We ran r²SCAN on r²SCAN+rVV10 geometries on a freestanding (101)-oriented Hf0.5Zr0.5O2 thin film 8 cation layers thick, cut from the ferroelectric orthorhombic Pca2_1 phase (polarization along the c axis, alternating Hf/Zr layers, coverage of 3 HF per 37 Å² on each surface) (remark: not checked against measurements; includes the effect of the field from its faces' net charge; it may have no barrier to the lower form; only metastable) and found that its excess energy per surface area (mean of both faces, relative to the crystal and free HF at 0 K) is -0.735 J/m² and its energy relative to the bulk monoclinic (P21/c) phase and free HF at 0 K is -156.4 meV per cation.